First-principles data

r2SCAN+rVV10 run on Tl2Ag2Se3S [C2] finished: E_f = -0.2 eV atom⁻¹
r2SCAN+rVV10 run on BPSe4 [I222, #23] finished: E_f = -0.1 eV atom⁻¹